First-principles data

Crystal & Symmetry & System & Theory & Remark & Substitution energy [eV] \\
\hline
magnesium aluminate spinel & Fd-3m & Ti$_\text{Mg}$, 1 in 8 & DFT (r2SCAN) & - & 2.51 \\
cubic MnNb$_{6}$Rh & Pm$\bar{3}$, no. 200 & Ir$_\text{Rh}$, 1 of 4 replaced & hybrid DFT (HSE06) & - & -0.71 \\
tetragonal CoRu$_3$Ca$_2$B$_4$ & P-4m2 & Cu$_\text{Ru}$ (site 3 of 3), 1 in 12 & DFT (PBEsol) & - & 0.14 \\
tetragonal Al$_5$NiFe$_4$ & P4/mmm & Au$_\text{Ni}$, 1 in 4 & DFT (r2SCAN) & doubtful & -1.16 \\